Simulation summary

DFT (PBEsol) predicts that Cd4SeS2Te (Cm) (remark: doubtful: the gap is so narrow that the bands may be inverted) has a mean electron mass of 0.06 m_e.
BEEF-vdW predicts that Ba$_{2}$AgAs (Fm$\bar{3}$m, no. 225) has a mean electron mass of 0.14 m_e.
TASK gives barium titanium sulfide (Cmmm, no. 65) a mean electron mass of 0.30 m_e.
DFT (PBEsol) predicts that SrAg2SiS4 (I222) has a mean electron mass of 0.26 m_e.
DFT-LDA predicts that CuInSiSe$_{4}$ (I$\bar{4}$, no. 82) has a mean electron mass of 0.14 m_e.
hybrid DFT (HSE06) gives BaZnOSe (P3m1, no. 156) a mean electron mass of 0.21 m_e.
rVV10 predicts that Pb4Br4ICl3 (Cm) has a mean electron mass of 0.64 m_e.
DFT (PBEsol) predicts that Ba$_{3}$GeO$_{5}$ (P$\bar{4}$3m, no. 215) has a mean electron mass of 0.40 m_e.
EV93 gives KAgAcScSe4 (P2/m) (remark: doubtful) a mean electron mass of 0.65 m_e.
SOGGA predicts that CaSF (C2/m) has a mean electron mass of 1.07 m_e.
DFT (r2SCAN) gives ordered AlAs$_{0.5}$Sb$_{0.5}$ (P$\bar{4}$m2, no. 115) a mean electron mass of 0.18 m_e.
BLYP predicts that Ca$_{3}$AsF$_{3}$ (P2$_{1}$/m, no. 11) has a mean electron mass of 0.48 m_e.
vdW-DF2 gives BaSr$_{2}$La$_{3}$N$_{3}$O$_{3}$ (Cm, no. 8) (remark: doubtful) a mean electron mass of 0.67 m_e.
DFT-LDA predicts that Ga$_{2}$Al$_{4}$Sb$_{3}$As$_{3}$ (Pmm2, no. 25) has a mean electron mass of 0.15 m_e.
DFT-LDA gives KCaI$_{2}$Br (P1, no. 1) a mean electron mass of 0.33 m_e.
EV93 predicts that SrHN (Cmcm, no. 63) has a mean electron mass of 0.38 m_e.
DFT (PBEsol) predicts that Ba$_{2}$OPo (P4/nmm, no. 129) has a mean electron mass of 0.33 m_e.
DFT (r2SCAN) gives Y3Tl3S3TeSe2 (Cm) (remark: doubtful) a mean electron mass of 1.21 m_e.
hybrid DFT (HSE06) predicts that Zn$_{3}$SeTe$_{2}$ (P6$_{3}$mc, no. 186) has a mean electron mass of 0.14 m_e.
DFT (r2SCAN) gives SrPbSO6 (P312) a mean electron mass of 0.45 m_e.
DFT (r2SCAN) predicts that AuRhSe2 (R-3m) has a mean electron mass of 0.28 m_e.
DFT (PBEsol) predicts that CuAgAl2O4 (P-3m1) (2 + 2 superlattice) has a mean electron mass of 1.00 m_e.
DFT (r2SCAN) gives Cs$_{3}$RbCu$_{2}$As$_{2}$ (Pm, no. 6) a mean electron mass of 0.43 m_e.
DFT-LDA gives GeC$_{2}$O$_{4}$ (C2/c, no. 15) (remark: doubtful) a mean electron mass of 3.30 m_e.
MVS gives AlSiTe$_{3}$ (C2/m, no. 12) a mean electron mass of 0.49 m_e.
DFT (PBEsol) predicts that Sn$_{2}$F$_{3}$Br (Cmcm, no. 63) has a mean electron mass of 0.47 m_e.
rVV10 predicts that Ca$_{3}$In$_{3}$S$_{3}$I$_{2}$Cl (Cm, no. 8) (remark: doubtful) has a mean electron mass of 1.19 m_e.
DFT (r2SCAN) gives Cs$_{3}$AgO$_{2}$ (Ibam, no. 72) a mean electron mass of 0.70 m_e.
MS0 predicts that Mg$_{2}$CdZnTe$_{4}$ (R3m, no. 160) has a mean electron mass of 0.14 m_e.
r2SCAN+D3(BJ) gives Y$_{2}$In$_{2}$Se$_{5}$S (Cm, no. 8) a mean electron mass of 0.19 m_e.
SCAN predicts that potassium hexafluorotantalate (Fm$\bar{3}$m, no. 225) (remark: doubtful) has a mean electron mass of 7.61 m_e.
DFT (PBEsol) gives AlY$_{2}$LuO$_{6}$ (P3m1, no. 156) a mean electron mass of 0.49 m_e.